Computed values

1. monoclinic HfO2 in P21/c, interstitial Au, charge +2, spin 1/2, about Ci symmetry, nucleus: Hf with 7 O at 2.02 to 2.32 Å, 3.32 Å from the atom with the most spin, mean of 2 alike: r²SCAN on HSE06 geometries (remark: hardly checked against measurements for such a metal; this charge is never the stable one; the isotropic part lacks core polarization) isotropic hyperfine coupling constant of ¹⁷⁷Hf -3.80 MHz, ¹⁷⁷Hf anisotropic hyperfine parameter b (A∥ = a + 2b) -0.12 MHz
2. ordered Hf0.5Zr0.5O2 in Pc, H_i-O_i, polar orthorhombic phase, Hf and Zr in alternate (001) planes, charge 0, spin 1/2, about C1 symmetry, nucleus: Hf with 7 O at 2.02 to 2.25 Å, 2.08 Å from the atom with the most spin: DD-PBE0 on HSE06 geometries (remark: this charge is never the stable one; the isotropic part lacks core polarization) isotropic hyperfine coupling constant of ¹⁷⁷Hf -22.0 MHz, ¹⁷⁷Hf anisotropic hyperfine parameter b (A∥ = a + 2b) -0.54 MHz
3. zircon-type HfSiO4, N_O-V_O, charge 0, spin 1/2, about Cs symmetry, nucleus: Hf with 1 N at 2.11 Å and 7 O at 2.12 to 2.33 Å, 3.54 Å from the atom with the most spin: DD-PBE0 on HSE06 geometries (remark: this charge is never the stable one; the isotropic part lacks core polarization) isotropic hyperfine coupling constant of ¹⁷⁷Hf 64.6 MHz, ¹⁷⁷Hf anisotropic hyperfine parameter b (A∥ = a + 2b) 3.75 MHz